Calculated properties

According to BEEF-vdW, CoPtAl2 (space group P1) (remark: doubtful: it includes the strain energy of another functional's geometry) has a relative energy E_rel (reference: P21 ordering) of -1.114 meV/atom.